Calculations on YGa₂AlN₄ (space group Pm, no. 6) with PET-OMAD-S (machine-learned potential) yield a lowest optical phonon at the zone centre (negative if imaginary) of 111.5 cm⁻¹.

Calculations on a two-dimensional (2D) nanosheet of ordered InTe₀.₅Se₀.₅ with DFT-PBEsol yield a lowest optical phonon at the zone centre (negative if imaginary) of 33.74 cm⁻¹.

Calculations on ScAl3N4 (space group Pm-3m) with DFT (LDA) yield a lowest optical phonon at the zone centre (negative if imaginary) of 259.8 cm⁻¹.

With r2SCAN+rVV10, we obtain for In3GaSe3S (space group P3m1) (+3% biaxial strain in the (0001) plane, other dimensions held) a lowest optical phonon at the zone centre (negative if imaginary) of 16.78 cm⁻¹.

In the lab, unstrained ZnS (sphalerite, F-43m) shows a refractive index of 2.37 (at 589 nm, mineral). In the lab, unstrained ZnS (wurtzite, P63mc) shows a size of the birefringence of 0.004 (single crystal, at 1400 nm). In the lab, unstrained ZnS (zincblende, F-43m) shows an electronic permittivity of 5.14. Calculations on zinc-blende ZnS (ε_[111] = +1.5%, uniaxial) with DFT-PBEsol yield a lowest optical phonon at the zone centre (negative if imaginary) of 273.2 cm⁻¹, a mean electronic relative permittivity of 6.072, a long-wavelength refractive index (mean over directions) of 2.464 and a birefringence (extraordinary less ordinary index) of 0.020.

Calculations on Cu₂HgSiSe₄ (space group I4̄, no. 82) with PET-OMat-S (machine-learned potential) yield a lowest optical phonon at the zone centre (negative if imaginary) of 39.81 cm⁻¹.

With PET-OMat-S (machine-learned potential), we obtain for KNaLi₂Se₂ (space group P4mm, no. 99) a lowest optical phonon at the zone centre (negative if imaginary) of 76.27 cm⁻¹.

Calculations on ZrSiC2 (space group P63mc) with PET-MAD-S 1.6 (machine-learned potential) yield a lowest optical phonon at the zone centre (negative if imaginary) of 82.29 cm⁻¹.

Calculations on TiCu (space group P6̄m2, no. 187) with PET-OMat-S (machine-learned potential) yield a lowest optical phonon at the zone centre (negative if imaginary) of 111.6 cm⁻¹.

With DFT-PBE, we obtain for TaInB4 (space group Pmmm) a lowest optical phonon at the zone centre (negative if imaginary) of 51.78 cm⁻¹.

With PET-OMat-S (machine-learned potential), we obtain for InB₅Al₂N₈ (space group I4̄m2, no. 119) a lowest optical phonon at the zone centre (negative if imaginary) of 102.3 cm⁻¹.

With DFT-PBEsol, we obtain for CaAuAs (space group P6₃/mmc, no. 194) ((101̄0) biaxial strain, ε = -1%) a lowest optical phonon at the zone centre (negative if imaginary) of -40.01 cm⁻¹.